Computed values

When Ta2Ru3Si2 in R3m is calculated with DD-r2SCANH, the theoretical widest gap in the density of states around E$_F$ is 0.654 eV and the theoretical E$_{LUMO}$ − E$_{HOMO}$ is 0.654 eV.

We ran r2SCAN+SOC on Ba$_3$RuN$_3$ in P6$_3$/m (remark: doubtful: it includes the strain energy of another functional's geometry) and found that its enthalpy of formation is -0.6 eV atom⁻¹.

When Co$_4$Cu(1 0 1) in I4/m (8.9 Å film) is calculated with GAM (remark: doubtful: it includes the strain energy of another functional's geometry), the surface energy σ is 2.7 J/m2.

We ran PBEsol+D4 on ordered MgSe$_{0.5}$Te$_{0.5}$(11$\bar{2}$0) in R$\bar{3}$m (12.1 Å film) and found that its surface energy σ is 0.8 J/m2.